DFT results

Crystal  Case  Functional  Remark  Result
4-atom Ti cluster on clean W2N(001) in the tetragonal β-Mo2N structure type  lowest total energy among the structures sampled, no cluster-surface reaction  r2SCAN+rVV10  this method missed its lab check; rests on an intact structure that is metastable against reacting with the surface; the slab's magnetism may be an artefact; the surface is metastable, as it has a lower form  binding energy per atom against isolated adatoms (positive if bound) 0.43 eV; energy per atom relative to the bulk metal -0.30 eV; binding energy per atom against free atoms (positive if bound) 5.17 eV; energy to split into adsorbed clusters of 2 and 2 atoms 1.37 eV
m-HfO2(-111)-supported Pd_3 cluster (bare support)  lowest total energy among the structures sampled, no cluster-surface reaction  DFT-PBEsol  the same calculation in r2SCAN+rVV10 missed its lab check  binding energy per atom against isolated adatoms (positive if bound) 0.38 eV; energy to detach one atom as an isolated adatom 0.88 eV; energy per atom relative to the bulk metal 1.75 eV; binding energy per atom against free atoms (positive if bound) 2.69 eV
iridium cluster (n = 2) on a monolayer MoSe2 support  lowest total energy among the structures sampled, no cluster-surface reaction  rev-vdW-DF2  the same calculation in r2SCAN+rVV10 missed its lab check; rests on an intact structure that is metastable against reacting with the surface  binding energy per atom against isolated adatoms (positive if bound) 0.40 eV; energy to detach one atom as an isolated adatom 0.80 eV; energy per atom relative to the bulk metal 4.15 eV; binding energy per atom against free atoms (positive if bound) 3.56 eV
adsorbed Ag cluster of size n = 2 on Ag(111)  lowest total energy among the structures sampled, no cluster-surface reaction  DFT-PBEsol  the same calculation in r2SCAN+rVV10 missed its lab check  binding energy per atom against isolated adatoms (positive if bound) 0.08 eV; energy to detach one atom as an isolated adatom 0.16 eV; energy per atom relative to the bulk metal 0.67 eV; binding energy per atom against free atoms (positive if bound) 2.42 eV
Ru4 cluster adsorbed on the bare TiN(111) surface with Ti termination  lowest total energy among the structures sampled, no cluster-surface reaction  RPBE  the same calculation in r2SCAN+rVV10 missed its lab check; a larger cell may hold a lower, longer shape; the program warned about an electronic state; the slab's magnetism may be an artefact  binding energy per atom against isolated adatoms (positive if bound) -0.05 eV; energy to detach one atom as an isolated adatom -0.11 eV
a 6-atom Bi cluster on graphene  lowest form found, unreacted with the surface  r2SCAN+rVV10  this method missed its lab check  binding energy per atom against isolated adatoms (positive if bound) 1.87 eV; binding energy per atom against free atoms (positive if bound) 2.05 eV; energy to split into adsorbed clusters of 4 and 2 atoms 1.35 eV; energy to split into adsorbed clusters of 3 and 3 atoms 2.51 eV
a 3-atom Ir cluster on bare rutile TiO2(110)  lowest form found, unreacted with the surface  DFT-PBEsol  the same calculation in r2SCAN+rVV10 missed its lab check; depends on the slab's thickness  binding energy per atom against isolated adatoms (positive if bound) 1.93 eV; energy to detach one atom as an isolated adatom 2.87 eV; energy per atom relative to the bulk metal 3.19 eV; binding energy per atom against free atoms (positive if bound) 5.19 eV
a 2-atom Ru cluster on Rh(111)  lowest form found, unreacted with the surface  RPBE  the same calculation in r2SCAN+rVV10 missed its lab check; its magnetic state differs between methods  binding energy per atom against isolated adatoms (positive if bound) 0.36 eV; energy to detach one atom as an isolated adatom 0.73 eV; energy per atom relative to the bulk metal 1.63 eV; binding energy per atom against free atoms (positive if bound) 4.34 eV
Al3 cluster on W(110)  lowest total energy among the structures sampled, no cluster-surface reaction  DFT-PBEsol  the same calculation in r2SCAN+rVV10 missed its lab check; a cluster changed between flat and heaped in this method  binding energy per atom against isolated adatoms (positive if bound) 0.27 eV; energy to detach one atom as an isolated adatom 0.42 eV; energy per atom relative to the bulk metal -0.69 eV; binding energy per atom against free atoms (positive if bound) 4.50 eV
2-atom Sb nanocluster on adsorbate-free beta-Mo2N(001)  lowest total energy among the structures sampled, no cluster-surface reaction  r2SCAN+rVV10  this method missed its lab check; the slab's magnetism may be an artefact  binding energy per atom against isolated adatoms (positive if bound) -0.88 eV; energy to detach one atom as an isolated adatom -1.77 eV; binding energy per atom against free atoms (positive if bound) 3.84 eV
3-atom Mo cluster on β-Si3N4(0001) with 6.0 Si-H and 6.0 NH per nm²  lowest-energy configuration found, surface reaction allowed  r2SCAN+rVV10  this method missed its lab check; it reacts with the surface, and a lower structure may well be missing  binding energy per atom against isolated adatoms (positive if bound) 2.37 eV; energy per atom relative to the bulk metal 2.73 eV; binding energy per atom against free atoms (positive if bound) 3.26 eV
3-atom Al cluster on θ-TaN(0001) with a full layer of NH in the sites of the next N  lowest total energy among the structures sampled, no cluster-surface reaction  DFT-PBEsol  the same calculation in r2SCAN+rVV10 missed its lab check; an idealized termination  binding energy per atom against isolated adatoms (positive if bound) -0.47 eV; energy to detach one atom as an isolated adatom -0.81 eV; energy per atom relative to the bulk metal 0.50 eV; binding energy per atom against free atoms (positive if bound) 3.31 eV